Calculated properties

Calculations on NaAmPO4 (P3m1) with r2SCAN yield a formation energy per atom of -2.7 eV atom⁻¹. Calculations on Ba4GeBr4 (C2/m) with r²SCAN+rVV10 yield a calculated E_gap of 0.7 eV. With r2SCAN, we obtain for Sc2Cu7 (R-3m) a L* of 79, an a* coordinate in CIELAB color space of 2, a color parameter b* of 9 and a CIE 1976 a,b chroma of 9. Calculations on Sn3MoF9 (Cc) with r²SCAN+U yield a Curie temperature of 0.54 K, a mean-field ordering temperature of 0.80 K, a Curie–Weiss temperature of 0.80 K, a magnon energy bandwidth of 0.25 meV, a stiffness constant D in the magnon dispersion E = Dq² of 0.99 meV Å² and an exchange stiffness constant of 0.00 pJ/m. Calculations on NiAu2Zn2 (C2/m) with r2SCAN yield a volume-normalised absorption cross-section of a small spherical particle in water over 400–700 nm of 16 μm²/μm³ and a volume-normalised absorption cross-section of a small spherical particle in water over 700–1350 nm of 5.3 μm²/μm³. Calculations on Ca2MnIr3Ge4 (P-4m2) with r2SCAN yield a cell volume per atom of 18 Å3/atom. Calculations on BaPd3Si2 (P6/mmm) with r2SCAN yield a resistivity × MFP, worst axis of 16.1 ×10⁻¹⁶ Ω m². With r²SCAN + spin-orbit coupling, we obtain for CaMoN3 (C2/m) a spin splitting ΔE_VB of 0.00 meV, a spin-splitting coefficient α_VB of 0.00 eV Å, a conduction band spin-splitting energy of 0.00 meV and a spin-splitting parameter α of the conduction band of 0.00 eV Å. Calculations on Sc6RhAl2 (P-62m) with r2SCAN yield a net magnetic moment μ of 0.3 μB per atom. Calculations on ZrTi5Ga3 (P63/mcm) with r2SCAN yield an average Zr Bader charge of 0.76 e, an average Ti Bader charge of 0.86 e and an average Ga Bader charge of -1.68 e. With r2SCAN, we obtain for LiGe2O2(AsO4) (C2/c) a number of electrons in occupied 4s states per Ge atom of 0.5, a mean energy of the filled germanium 4s states measured from the valence band edge of -8.40 eV, a number of electrons in occupied 4p states per Ge atom of 1.0, a mean energy of the filled germanium 4p states measured from the valence band edge of -5.25 eV, a number of electrons in occupied 4s states per As atom of 1.5 and a mean energy of the filled arsenic 4s states measured from the valence band edge of -7.16 eV. Calculations on Sc3Ni8In (R3m) with r2SCAN yield an average Bader volume per Sc atom of 10.5 Å^3, an average Bader volume per Ni atom of 13.9 Å^3 and an average Bader volume per In atom of 17.3 Å^3.